* bare Cu(111), reaction Hf(OtBu)4 → Hf(OtBu)3* + OtBu* (Hf(OtBu)4 = tetrakis(tert-butoxo)hafnium) at a full inhibitor layer of pyridine (bound by pyridine → C5H4N* + ½ H2; 4.7 per nm²), 1.48 nm² cell, gas at 10 Pa: transition-state theory on rev-vdW-DF2//r²SCAN+rVV10 (remark: not checked against measurements; a surface atom is drawn up, over an unknown barrier; from a constrained structure, not a true saddle; with estimated vibrations) log10 of the rate constant of the reaction from the adsorbed state in s⁻¹ (250 °C) -25.9
* second intermediate in the aqueous cleavage of the Ge-O bond of GeF3-OGe(OH)3 (a cluster model of GeO2) by HF with H3O⁺, 3 further explicit waters, etchant at 1 mol/L, its parts already together, associative path; at this point: adduct: ωB97M-V/SMD//B3LYP-D4 Ge-O Wiberg bond order (bond to the leaving group) 0.56, intrinsic atomic orbital charge on the central Ge 1.86 e, intrinsic atomic orbital charge on the leaving O -0.89 e